low-density amorphous structure of InGaZnO4 at 5.24 grams per cubic centimetre, O atom (bonded to 1 In, 1 Ga and 1 Zn; to 1 In, 1 Ga and 2 Zn without the defect; 2.80 Å from the defect) at an O vacancy holding two H (charge 0; as two H on metals; the missing O was bonded to 2 Ga and 2 Zn; nearest metals Ga at 1.8 Å, Zn at 2.1 Å, Ga at 2.7 Å, Zn at 2.7 Å and Zn at 3.6 Å) by r²SCAN (remark: not checked against measurements; a learned potential made the glass; includes a lasting rearrangement of the glass; with the core hole its sign may differ) → initial-state O 1s binding-energy shift (relative to its element's mean in the defect-free film) -0.58 eV, initial-state O 1s binding-energy shift (relative to the same atom without the defect) -0.49 eV